r2SCAN+SOC + Boltzmann transport with a constant mean free path run on orthorhombic AuCaIn2 in Cmcm, #63, r2SCAN-relaxed structure, a < c < b (remark: the same calculation in r2SCAN missed its lab check) finished: apparent carrier density from the size of the mean Hall coefficient at 295 K = 8.42 ×10²² cm⁻³, Hall mobility at 295 K per nm of mean free path = 0.352 cm²/(V s)
rev-vdW-DF2//r2SCAN+rVV10 run on CH2 on a free-standing MoS2 monolayer, adsorbed as the whole molecule, 0.72 per square nanometre (remark: not checked against measurements) finished: adsorption energy (negative if bound) = -2.06 eV
r2SCAN run on amorphous phase of InGaZnO4 (270 K/ps quench), Zn atom (bonded to 4 O; 3.82 Å from the defect) at interstitial H (charge +1; as a hydroxyl; nearest metals Ga at 2.3 Å, Zn at 2.5 Å, Zn at 2.6 Å, Ga at 2.6 Å and Zn at 2.8 Å) (remark: such values missed their lab check; a learned potential made the glass; includes a lasting rearrangement of the glass; the sign means little, as η is near 1) finished: quadrupole coupling C_Q of ⁶⁷Zn = -23.1 MHz, field-gradient asymmetry η = 0.98
r2SCAN+rVV10 run on a free-standing (101) film of 4 cation layers cut from anatase (I41/amd) TiO2, 2×1 cell, with 2 × (O replaced by NH) on each face per 39 Å² cell (remark: not checked against measurements) finished: spacing between cation layers 1 and 2 (counted from the surface, mean of both faces) = 3.467 Å, spacing between cation layers 2 and 3 (counted from the surface, mean of both faces) = 3.492 Å
rev-vdW-DF2//r2SCAN+rVV10 run on Cu(111) (clean surface), tetrakis(dimethylamido)hafnium adsorbed on a full inhibitor layer of thiophene (bound by thiophene → C4H3S* + ½ H2; 4.7 per nm²), A = 1.48 nm² per cell (remark: not checked against measurements) finished: molecular adsorption energy (negative if bound) = -0.47 eV
PBEsol run on boron-doped GaN, hexagonal BN-like polymorph with planarity enforced, 4.17% cation-site doping, in-plane lattice fixed to that of wurtzite (0001) at -1% biaxial strain, one Ga46B2N48 special quasirandom structure (remark: not checked against measurements) finished: lattice constant a = 3.124 Å, lattice constant c = 5.291 Å
r2SCAN+rVV10 run on Y-substituted wurtzite GaN (16.7% cation-site substitution), unstressed, disorder represented by a single Ga40Y8N48 quasirandom cell finished: mean Born effective charge of Ga (perpendicular to c) = 2.67 e, mean Born effective charge of Ga (along c) = 2.77 e, mean Born effective charge of Y (perpendicular to c) = 3.22 e, mean Born effective charge of Y (along c) = 3.49 e, mean Born effective charge of N (perpendicular to c) = -2.76 e, mean Born effective charge of N (along c) = -2.89 e
harmonic transition-state theory on rev-vdW-DF2 run on SiCl2N(C(CH3)(NCH(CH3)2))(CH(CH3)2)* → SiClN(C(CH3)(NCH(CH3)2))(CH(CH3)2)* + Cl* on Si-terminated NiSi2(111) (remark: this method missed its lab check on barriers) finished: log10 of the forward rate constant in s⁻¹ (200 °C) = 9.1, log10 of the forward rate constant in s⁻¹ (300 °C) = 9.6, log10 of the forward rate constant in s⁻¹ (400 °C) = 9.9, log10 of the backward rate constant in s⁻¹ (300 °C, per site at unit coverages) = 6.4
r2SCAN+rVV10 run on a shorted capacitor of wurtzite Al0.67Sc0.33N (0001) between Ti-ended TiB2(0001) electrodes, 8 cation planes thick, ordered alloy with zigzag chains of the rarer cation, AlB2-type TiB2 strained to fit the film, abrupt single-domain model, at the interface that the polarization points away from (remark: not checked against measurements; the electrode is strained by up to 6.8%) finished: areal density of contacts from the film's N to the electrode's Ti = 25.3 per nm², shortest length of contacts from the film's N to the electrode's Ti = 2.15 Å, mean length of contacts from the film's N to the electrode's Ti = 2.28 Å, areal density of contacts from the film's Al to the electrode's Ti = 14.5 per nm², shortest length of contacts from the film's Al to the electrode's Ti = 2.62 Å, mean length of contacts from the film's Al to the electrode's Ti = 2.85 Å
r2SCAN+rVV10 run on the 180° domain wall on (11-20) in wurtzite GaN, the armchair inversion boundary, at -2% biaxial strain across the polar axis (remark: not checked against measurements) finished: wall energy = 450 mJ/m², barrier for the whole wall to move one step = 373.5 mJ/m², field that removes the barrier for the whole wall to move at 0 K = 30 MV/cm, change in polarization across the wall = 285.3 μC/cm²
detailed balance with unit sticking on rev-vdW-DF2 run on CH3CH(CH3)CHC(CH3)CH3/Ru(0001) adsorption system (remark: this method missed its lab check on binding energies) finished: log10 of the desorption rate constant in s⁻¹ (200 °C) = 4.4, log10 of the desorption rate constant in s⁻¹ (300 °C) = 6.9, log10 of the desorption rate constant in s⁻¹ (400 °C) = 8.7
RPBE//rev-vdW-DF2 run on the reaction CHNH2* → NH2* + CH* on Si-terminated CoSi2(111) (remark: not checked against measurements) finished: reaction energy (each species adsorbed separately) = -0.07 eV
PBE0-D3(BJ)//ωB97X-D3(BJ) run on gas-phase ion-pair formation e⁻ + TiCp(OMe)2 → Ti(OMe)2⁺ + Cp⁻ + e⁻ (remark: not checked against measurements) finished: thermochemical threshold energy at 0 K = 8.62 eV
LDA on r2SCAN+rVV10 geometries run on Pb vacancy at the 180° domain wall on (110) in tetragonal PbTiO3, a and b fixed to the SrTiO3 lattice, q = -2, defect site (0, 0, 0) in the paraelectric reference cell, 91 Å² of wall per defect (remark: not checked against measurements; uncorrected for its images' field, which can attract the wall) finished: binding energy to the wall (positive if they attract) = 0.111 eV, size of its energy difference between the two domains = 0.000 eV
HSE06 (partly with r2SCAN force constants) + T-matrix and Boltzmann transport run on beta-silicon nitride, In substitutional on Si, net charge -1 per defect, number density 1 x 10^20/cm^3, scattering by free charge carriers excluded (remark: the same calculation in r2SCAN missed its lab check on dopants that give free carriers; the defect's scattering is probably a little low; this method makes the pure crystal's conductivity far too high) finished: mean phonon-defect scattering rate (2 THz) = 4.9 ns⁻¹, mean phonon-defect scattering rate (3 THz) = 170 ns⁻¹, mean phonon-defect scattering rate (4 THz) = 490 ns⁻¹, mean phonon-defect scattering rate (6 THz) = 130 ns⁻¹, mean phonon-defect scattering rate (8 THz) = 170 ns⁻¹, mean phonon-defect scattering rate (12 THz) = 140 ns⁻¹
transition-state theory on ωB97M-V//r2SCAN+rVV10 run on amorphous SiO2 with 4.1 OH per nm², reaction O-H* + AlMe2(OiPr) → O-AlMe2* + iPrOH (AlMe2(OiPr) = isopropoxodimethylaluminium) at a full inhibitor layer of (dimethylamino)trimethylsilane (bound by SiMe3(NMe2) + H* → SiC3H9* + C2H7N; 2.8 per nm²), less one molecule per cell,, 1.45 nm² cell, gas at 10 Pa (remark: not checked against measurements; from a constrained structure, not a true saddle; one patch of a glass that a learned potential made; the slab has a lower form; the true top may be higher; with estimated vibrations) finished: log10 of the net rate per site in s⁻¹, ignoring competing reactions (150 °C) = 4.4, log10 of the net rate per site in s⁻¹, ignoring competing reactions (250 °C) = 4.2, log10 of the net rate per site in s⁻¹, ignoring competing reactions (350 °C) = 3.7